First-principles data

At the LDA level, Na2KPS4 in I-42m shows a formation enthalpy of -1.1 eV atom⁻¹.

At the GGA-PBEsol level, In2NiCo3 in Amm2 shows a formation enthalpy of 0.1 eV atom⁻¹.

At the r²SCAN level, NaScBi2Sb2 in Amm2 shows a formation enthalpy of -0.4 eV atom⁻¹.

According to GGA-PBEsol, RuBC in P-6m2 (remark: doubtful: it includes the strain energy of another functional's geometry) has a formation enthalpy of 0.6 eV atom⁻¹.

At the r²SCAN level, Be3CdSeTe3 in Pmm2 (remark: doubtful: it includes the strain energy of another functional's geometry) shows a formation enthalpy of -0.5 eV atom⁻¹.

According to GGA-PBE, HfMg2GeO6 in R3 has a formation enthalpy of -2.7 eV atom⁻¹.

At the GGA-PBEsol level, Ga3AlSr4Si4H4 in P3m1 shows a formation enthalpy of -0.5 eV atom⁻¹.

At the GGA-PBE level, Fe9Mn14Y6 in Fm-3m shows a formation enthalpy of 0.0 eV atom⁻¹.

At the rev-vdW-DF2 level, ScGeSbTe4 in I-4m2 (remark: doubtful: it includes the strain energy of another functional's geometry) shows a formation enthalpy of -0.4 eV atom⁻¹.

At the GGA-PBEsol level, CrMo5Zr2N8 in P2/m shows a formation enthalpy of -0.8 eV atom⁻¹.

According to GGA-PBEsol, AlAu4Ag in P-6m2 has a formation enthalpy of -0.2 eV atom⁻¹.

According to PBE+D3, Cu2La2CaO6 in I4/mmm has a formation enthalpy of -2.3 eV atom⁻¹.